Simulation summary

4H-silicon carbide (space group P6<sub>3</sub>mc, no. 186), free carriers (electrons) by r²SCAN with spin–orbit coupling -> Seebeck coefficient at 600 K (doping 1e+18 per cm³) -571 μV/K, Seebeck coefficient at 600 K (doping 1e+19 per cm³) -375 μV/K, Seebeck coefficient at 600 K (doping 1e+20 per cm³) -198 μV/K, Seebeck coefficient at 600 K (doping 1e+21 per cm³) -83 μV/K